Computed values

the gas-phase dissociation GaMe(iPr)⁺ → GaMe + iPr⁺
functional: ωB97M-V//ωB97X-D3(BJ)
remark: not checked against measurements
0 K dissociation energy: 2.45 eV